Zr6N5 in C2/m / r²SCAN / intermediate-to-maximum principal plasma frequency ratio 0.99 / solar absorptance αs (flat surface) 33 % / visible light transmittance of a film 10 nm thick 23 % / −ε1/ε2 at 633 nm 0.60 / reflectivity R(λ = 633 nm) 70 % / reflectance difference between polarizations at 633 nm 2 points